DFT results

trigonal ordered In0.25Ga0.75Se0.25S0.75 (P3m1) by PBE+D3(BJ) => electron effective mass 0.16 m_e
monoclinic ordered CoPdSi1.5Ge0.5 (Pm) by MS2 => electronic density of states near the Fermi level (within about 0.2 eV) 0.320 states/eV per atom